Computed values

Crystal, System, Functional, Remark, Conduction band minimum below the vacuum level [eV]
In3GaSe4, sheet, vdW-DF-cx, doubtful, 4.59